DFT results

Rh3MgIn2 [P-3m1, No. 164] by LDA → density of states within about 0.4 eV of the Fermi level 0.254 states/eV per atom, highest zone-centre vibration of the computed cell 285.8 cm⁻¹, energy of mixing from RhIn and RhMg in the Pm-3m structure -109.3 meV/atom
Ba2Mg2AlGa5 [C222, No. 21] by r2SCAN → density of states within about 0.4 eV of the Fermi level 0.331 states/eV per atom, highest zone-centre vibration of the computed cell 245.2 cm⁻¹, energy of mixing from BaMgGa3 and BaMgAl3 in the I-4m2 structure -23.61 meV/atom
ZrTiGe [P4/nmm, No. 129] by MS1 → density of states within about 0.4 eV of the Fermi level 0.796 states/eV per atom
Ge3P4 [Fd-3m, No. 227] by HSE06 → density of states within about 0.4 eV of the Fermi level 0.379 states/eV per atom